First-principles data

- RuCu₂Zn₈ in C2/m: DFT-r2SCAN site-projected magnetic moment of Ru 0.47 μ_B
- HfPd₁₄Cu in P4/mmm: DFT-r2SCAN ε_1 at 633 nm -13, optical dielectric constant (imaginary part, 633 nm) 18